DFT results

- InGaZnO4 in the amorphous state, O atom (neighbours Zn at 2.00 Å (which has 4 O), In at 2.15 Å (6 O), In at 2.16 Å (6 O), In at 2.20 Å (6 O)), defect-free quenched configuration #2, spectral broadening 1 eV, measured ZnO peak used as the energy calibration standard: LAK with a full core hole on r2SCAN geometries (remark: such values missed their lab check; a learned potential made the glass) O K-edge absorption threshold (taken at a cross-section of 0.25 Mb) 531.89 eV, O K-edge XAS intensity-weighted average energy (IWAE, 528–548 eV) 538.44 eV, 1st peak energy in O K-XANES (of 3 peaks) 533.9 eV, absorption peak position E_peak at the O K edge (peak 2 of 3) 537.7 eV, O K-edge photoabsorption peak location (no. 3 of 3) 540.0 eV